ωB97M-V//ωB97X-D3(BJ) gives the reaction VCl3I⁺(g) → VCl2I⁺(g) + Cl(g) (remark: not checked against measurements; unsure, as CCSD(T) disagrees) a dissociation energy at 0 K of 2.86 eV.
r²SCAN+rVV10 with PBEsol's Born charges and ε∞ predicts that Zn/Nb-substituted SrTiO3 in the perovskite structure (1 Ti-site Zn and 2 Ti-site Nb per 4 f.u.) (stress-free P1 cell, most stable ordering found, pseudocubic frame with a ≤ b ≤ c, single-domain state at 0 K, strain held fixed) (remark: this method missed its lab check; a very soft mode makes the permittivity uncertain along one axis; the cell is polar, so this may be a frozen ferroelectric's response; omits the quantum motion that keeps real SrTiO3 non-polar) has an orientationally averaged static dielectric constant of 146, a static dielectric tensor component εaa of 322, a static permittivity εb of 63.4 and a total (ionic + electronic) dielectric constant in the c direction of 53.0.
r²SCAN-D4//ωB97X-D3(BJ) predicts that the gas-phase dissociative ionization e⁻ + InMe(NCO) → In(NCO)⁺ + CH3 + 2 e⁻ (remark: not checked against measurements) has a thermochemical threshold at 0 K of 9.98 eV.
TASK on r²SCAN geometries predicts that F-43m GaAs containing 6.9×10²⁰ cm⁻³ of Si_As defects (3.12% of As sites) (periodic dopants in the neutral charge state, lattice vectors of the r2SCAN-relaxed undoped host, spin-orbit effects omitted) (remark: not checked against measurements) has a Fermi level position below the valence band maximum of 0.228 eV and a CBM position above EF of 1.748 eV.
optB88-vdW//rev-vdW-DF2 predicts that loss of one F atom from adsorbed SiClF2 to the surface, forming SiClF* and F*, on Si-terminated CoSi2(111) (remark: the same calculation in rev-vdW-DF2 missed its lab check) has an Ea from the adsorbed reactant of 0.62 eV.
r²SCAN+rVV10 predicts that one Ne atom in amorphous SiOCN with 11% H (modelled as Si40O40N18C10H14) (at one cell's bottleneck, in a ring of 11 Si, 2 C, 2 N and 7 O atoms, centred 2.25 Å from the nearest atom of the undisturbed glass, closest contact Ne to H 2.30 Å) (remark: the glass is a bond-switching model; the top is approximate, as no saddle converged) has a length of the diffusive jump over the energy barrier of 4.5 Å, a maximum net host-atom displacement Δr_max for the jump of 0.0 Å, a single-jump Ea from the less stable side (coarser settings) of 0.08 eV and a ΔE‡ for that one hop from the deeper to the shallower site (coarser settings) of 0.08 eV.
r²SCAN on r²SCAN+rVV10 geometries predicts that the reaction Si-H + H2O → Si-OH + H2 of one molecule with one Si-H bond in hydrogenated amorphous silicon, with 10% H (modelled as H12Si108) (at one 1.49 Å bond picked as typical, with the attacked Si bonded to H at 1.49, H at 1.49, Si at 2.34 and Si at 2.36 Å, and the leaving H to 1 Si) (remark: barely checked against measurements; a learned potential made the glass; probably about 0.2 eV too low, to judge by coupled cluster on molecules) has an Ea (from the molecule's lowest state next to the bond) of 0.99 eV.
r²SCAN+rVV10//rev-vdW-DF2 gives PO adsorbed on an aluminum-terminated γ-TiAl(110) slab (remark: the same calculation in rev-vdW-DF2 missed its lab check; the slab's lower magnetic state isn't used) a formation energy referenced to gas-phase H2O, PH3 and H2 of -1.47 eV.
PBE0-D3(BJ) gives the gas-phase reaction GeH3(SMe) → GeH3 + SMe an initial-state Ge-S bond length for the ligand that is lost of 2.209 Å, a total Wiberg-Mayer bond order to the leaving ligand of 0.99, a relaxed stretching force constant of the bond being broken of 224 N/m, a Q_Bader(L), L = leaving ligand, reactant geometry of -0.40 e and an unrelaxed electronic dissociation energy of 317 kJ/mol.
optB86b-vdW gives a bilayer of α-In2Se3 (fourfold side down) on α-In2Se3 (fourfold side up) in AcBbA BcCaB stacking (under a vertical pressure of 0.5 GPa, sites lettered from the bottom, anions in capitals) (remark: not checked against measurements; a layer's own planes slip at some shifts, so it may keep its form only by symmetry) an Ev vs. top-surface vacuum level of -6.448 eV and an EC − E_vac,top of -5.958 eV.
transition-state theory on r²SCAN+rVV10 gives MoCl5 adsorbed on a full inhibitor layer of butanoic acid (bound by nPrCOOH + NH2* → C4H7O2* + NH3; 4.3 per nm²), less one molecule per cell, on non-crystalline Si3N4 with 4.3 surface NH2 and 4.3 surface NH per square nanometer (A = 1.16 nm² per cell) (remark: not checked against measurements; one patch of a glass that a learned potential made; the slab has a lower form; with estimated vibrations) an activation energy for molecular desorption from the Arrhenius equation at 400 °C of 0.96 eV, a log10 of the desorption prefactor of the molecularly adsorbed species in s⁻¹ at 400 °C of 19.1, a log10 of the molecular desorption rate constant in s⁻¹ at 250 °C of 9.8, a log10 of the molecular desorption rate constant in s⁻¹ at 400 °C of 11.9 and a log10 of the molecular desorption rate constant in s⁻¹ at 550 °C of 13.2.
transition-state theory on rev-vdW-DF2//r²SCAN+rVV10 gives the reaction N (adatom) + Ge (top layer) → N (top layer) + Ge (adatom) (an adatom's exchange into the top layer) on clean Si(001)-2×1 whose outermost atomic layer is Ge (A = 2.36 nm² per surface cell) (remark: not checked against measurements) a common logarithm of the reaction rate constant over the barrier (s⁻¹) at T = 400 °C of 9.9, a common logarithm of the reaction rate constant over the barrier (s⁻¹) at T = 600 °C of 10.5, a common logarithm of the reaction rate constant over the barrier (s⁻¹) at T = 800 °C of 10.8 and a common logarithm of the reaction rate constant over the barrier (s⁻¹) at T = 1000 °C of 11.1.
transition-state theory with Eckart tunneling on ωB97M-V//ωB97X-D3(BJ) predicts that the gas-phase reaction MoO2Br2 + Si(OOH)(OSiH3)3 → MoO2(OOSi(OSiH3)3)Br + HBr (second reactant: a molecular model of a hydroperoxide; surface modeled: silica) (remark: not checked against measurements; another of the model's groups binds in the highest saddle, which may lie too low) has a log10 k at 100 °C (high-pressure limit, k in cm³ molecule⁻¹ s⁻¹) of -21.2, a log10 k at 200 °C (high-pressure limit, k in cm³ molecule⁻¹ s⁻¹) of -20.3, a log10 k at 300 °C (high-pressure limit, k in cm³ molecule⁻¹ s⁻¹) of -19.7 and a log10 k at 400 °C (high-pressure limit, k in cm³ molecule⁻¹ s⁻¹) of -19.2.
CCSD(T)//ωB97X-D3(BJ) predicts that the reaction Fe(O2CH)(g) + e⁻ → Fe(g) + O2CH⁺(g, rearranged) + 2e⁻ (remark: not checked against measurements; a ground state's spin is unsure) has a thermochemical threshold at 0 K of 11.36 eV.
one-shot HSE06 on r²SCAN+rVV10 orbitals and geometries gives a free-standing (100) film of 8 cation layers cut from tetragonal (P42/nmc) HfO2 (indexed on a 3.6 × 3.6 × 5.2 Å cell, with 1 H2O taken up on each face per 37 Å² cell) (remark: this method missed its lab check; it may have no barrier to the lower form; sensitive to the arrangement of H; only metastable; the k-mesh can miss a band edge) a bulk-referenced IP of the surface with the higher vacuum energy of 8.59 eV and an ionization energy (IE) from the bulk VBM to the lower of the two faces' vacuum levels of 7.49 eV.
r²SCAN+rVV10 gives a surface O atom (bonded to 2 Al, and to Si of the adsorbate; accepting an H bond from O; level with the adsorbate-free surface's top heavy atom) beside the adsorbed product of the step O-H* + Si2Cl6 → O-Si(SiCl3)Cl2* + HCl (SiCl3 = trichlorosilyl) on hydroxylated α-Al2O3(0001) surface with 15.3 bridging OH groups per nm² (0.73 nm⁻² coverage) (remark: the product may have lower forms) a minimum O–Al bond length of 1.84 Å, a length of the longest oxygen–aluminum bond of 1.94 Å, a surface–adsorbate O–Si bond length of 1.70 Å and a hydrogen-bond distance to the H of the donor O–H group of 2.21 Å.
r²SCAN + T-matrix and Boltzmann transport predicts that a Pd-for-C substitution (PdC) in 3C-SiC (1×10²⁰ cm⁻³ of defects in the +2 charge state, neglecting phonon-carrier scattering) (remark: this method missed its lab check on dopants that give free carriers; the defect's scattering is probably a little low; may not be converged in the phonon mesh) has a lattice thermal conductivity κL at 200 K of 249 W/mK, a lattice thermal conductivity κL at 400 K of 167 W/mK and a lattice thermal conductivity κL at 600 K of 125 W/mK.
r²SCAN+rVV10 gives the reaction Ta(NMe2)5 → C10H29N5Ta* + H* (by C-H scission; Ta(NMe2)5 = pentakis(dimethylamido)tantalum) at a full inhibitor layer of acetylacetone (enol) (bound by Hacac → C5H7O2* + ½ H2; 2.7 per nm²) on bare Cu(111) (1.48 nm² cell) (remark: not checked against measurements; an unconfirmed saddle; the inhibitors move aside, over an unknown barrier) a ΔETS (vs. separated reactants) of 0.86 eV, an activation energy Ea referenced to the adsorbed state of 1.54 eV and a change in transition-state energy due to the inhibitor (inhibited − uninhibited, most favorable site on each) of 1.51 eV.
PBE0-D3(BJ)//ωB97X-D3(BJ) gives gaseous RuS2 (name: ruthenium disulfide) (remark: a ground state's spin is unsure) a ΔE_elec (quintet − triplet) of -0.01 eV.
BEEF-vdW on rescaled rev-vdW-DF2 geometries predicts that F adsorbed on Si-terminated Mo3Si(110) (lowest-energy site at a coverage of 1.5 F/nm²) (remark: the same calculation in rev-vdW-DF2 missed its lab check on pure metals) has an adsorption energy (F taken from gaseous HF minus ½ H2, negative if exothermic) of -1.16 eV.
r2SCAN predicts that a (32-52) twin in TaN (WC prototype) (remark: not checked against measurements) has a work of separation relative to the crystal's relaxed free surfaces of 4.12 J/m² and a bulk W_sep on the GB planes of 6.97 J/m².
PBEsol gives Ga,Ta co-doped antipolar orthorhombic Pbca Hf0.5Zr0.5O2 with 3.12% Ga and 3.12% Ta on the cation sites (fully relaxed, single Hf15Zr15GaTaO64 SQS) (remark: not checked against measurements) an energy relative to the polar orthorhombic Pca2_1 phase of -10.1 meV per formula unit.
transition-state theory on rev-vdW-DF2//r²SCAN+rVV10 predicts that (diisopropylamino)silane adsorbed on a full inhibitor layer of aniline (bound by aniline → C6H6N* + ½ H2; 1.9 per nm²) on clean (0001) facet of Ru (A = 1.57 nm², P = 10 Pa) (remark: not checked against measurements; with estimated vibrations) has a log10(equilibrium coverage) of the molecularly adsorbed species at 250 °C, as a fraction of sites and with reactions neglected of 0.0.
PBEsol on r²SCAN+rVV10 geometries predicts that perovskite CaZrO3 ((110) film at -2% biaxial strain, space group Pnma, pseudocubic axes a ≤ b) (remark: this method missed its lab check) has an optical dielectric constant along the a axis of 4.73, an ε∞ (E ∥ b) of 4.73 and a high-frequency dielectric constant along c of 4.61.